NH₂ adsorbed on the clean Ni(111) surface (undissociated, 1.20 molecules/nm²) was studied in rev-vdW-DF2, where its shortest N-Ni bond length between adsorbate and surface equals 1.92 angstrom.
Within rev-vdW-DF2, tmeda adsorbed on Ni-terminated δ-Ni2Si(100) (axes b < a < c) (tmeda: tetramethylethylenediamine) is found to have a minimum adsorbate–surface N–Ni distance of 2.06 angstrom, a maximum C-N bond length within the adsorbate of 1.50 angstrom and an intra-adsorbate C–C bond length of 1.53 angstrom.
Within rev-vdW-DF2, adsorbed N₂ on clean NiAl(110) (undissociated, 1.08 molecules/nm²) is found to have a shortest N-Ni bond length between adsorbate and surface of 1.85 angstrom.